Simulation summary

* Si(100)-(2×1), with one OH and one H on each dimer, and every OH on the same side of the row, then modified (OH replaced by F: 1.7 per nm²), recoil ejection of F from the surface, kick along the outward normal to the F atom, which has 1 F-Si bond to the surface and lies 0.66 Å below the highest atom, 1.18 nm² cell at 0 K, one trajectory after a recoil of 6.878 eV: r²SCAN molecular dynamics force pulling the F back (at 6.72 fs) 3.78 eV/Å, force pulling the F back (at 14.71 fs) 2.87 eV/Å, force pulling the F back (at 23.7 fs) 2.01 eV/Å, force pulling the F back (at 34.2 fs) 1.12 eV/Å, force pulling the F back (at 47.7 fs) 0.55 eV/Å, force pulling the F back (at 62.7 fs) 0.21 eV/Å